DFT results

the reaction CH2CHCH2* → CH2CH* + CH2* on Ni-terminated δ-Ni2Si(100) (axes b < a < c); harmonic transition-state theory on r²SCAN+rVV10//rev-vdW-DF2 (remark: the same calculation in rev-vdW-DF2 missed its lab check on barriers); log10 of the forward rate constant in s⁻¹ (200 °C): 0.4; log10 of the forward rate constant in s⁻¹ (300 °C): 2.5; log10 of the forward rate constant in s⁻¹ (400 °C): 4.0; log10 of the backward rate constant in s⁻¹ (300 °C, per site at unit coverages): 8.7
gaseous WCl5(AsH3)⁻, triplet, anion of: (arsine)pentachlorotungsten; ωB97X-D3(BJ); zero-point energy: 0.851 eV